Simulation summary

Task: estimate the r2SCAN on PBEsol geometries result for randomly distributed Ga_Al substitutional defects in RuAl (space group Pm-3m, no. 221) (c = 6.1/100 per lattice site, or 12% relative to Al sites only).
Answer: density of states at the Fermi level 0.74 states/(eV atom)

Task: estimate the DFT (PBEsol) result for randomly distributed Mg_Ta substitutional defects in Ta (space group Im-3m, no. 229) (3.0 for every 100 atomic sites of the perfect crystal).
Answer: density of states at the Fermi level 1.2 states/(eV atom)

Task: estimate the r2SCAN meta-GGA result for a free-standing 1.25 nm thick (101) film of IrSi (space group Pnma) (18 atomic layers, both faces Ir-terminated and cut 0.21 Å above the next Si layer) (remark: magnetic here, unlike the bulk, perhaps spuriously; functionals differ widely on its moments).
Answer: density of states at the Fermi level 0.399 states/(eV atom)

Task: estimate the r2SCAN on PBEsol geometries result for randomly placed Cu atoms on Al sites in Al (space group Fm-3m) (5.8 per 100 lattice sites).
Answer: density of states at the Fermi level 0.33 states/(eV atom)

Q: What does RPBE on rescaled r2SCAN geometries give for a free-standing 1.1 nm thick (100) film of CuAl2 (space group I4/mcm) (11 atomic layers, both faces Al-terminated and cut 1.09 Å above the next Al layer, with 3.5 N atoms/nm² adsorbed in an ordered layer on the top face) (remark: partly reconstructed from the ideal cut)?
A: The density of states at the Fermi level (per atom of the conductor) is 0.541 states/(eV atom).

Task: estimate the LDA on PBEsol geometries result for randomly distributed Mo_Ti substitutional defects in TiSi2 (space group Fddd, no. 70) (c = 6.2/100 per lattice site, or 19% relative to Ti sites only).
Answer: density of states at the Fermi level 0.24 states/(eV atom)

Q: What does r2SCAN on PBEsol geometries give for randomly distributed Y_Si substitutional defects in YSi (space group Cmcm, no. 63) (c = 6.2/100 per lattice site, or 12% relative to Si sites only)?
A: The density of states at the Fermi level is 0.59 states/(eV atom).

Task: estimate the DFT (PBEsol) result for randomly placed Ti atoms on Sc sites in Al3Sc (space group Pm-3m) (2.9 per 100 lattice sites, or 12% of the Sc sites).
Answer: density of states at the Fermi level 0.33 states/(eV atom)

Q: What does PBEsol + non-self-consistent spin-orbit coupling on rescaled r2SCAN geometries give for an unsupported (100) film with a thickness of 1.91 nm, made of OsSi (space group Pm-3m, no. 221) (atomic layers: 13, termination: Si on both faces) (remark: functionals differ widely on its moments; run without spin, though it may be magnetic)?
A: The density of states at the Fermi level is 0.421 states/(eV atom).

Q: What does PBEsol on rescaled r2SCAN geometries give for an unsupported (111) film with a thickness of 0.71 nm, made of Au (space group Fm-3m, no. 225) (3 layers of atoms, upper face decorated with ordered fluorine adatoms at an areal density of 6.8 nm⁻²)?
A: The density of states at the Fermi level (per atom of the conductor) is 0.292 states/(eV atom).

Q: What does r2SCAN on PBEsol geometries give for amorphous solid Ru36Al24N40 (rapidly cooled from the liquid state) (remark: some light atoms bonded to each other; its elements have begun to separate, so it may depend on the cell's size; a learned potential made the glass)?
A: The density of states at the Fermi level is 0.43 states/(eV atom).

Task: estimate the r2SCAN on PBEsol geometries result for randomly placed W atoms on Mo sites in Mo (space group Im-3m) (25.0 per 100 lattice sites).
Answer: density of states at the Fermi level 0.48 states/(eV atom)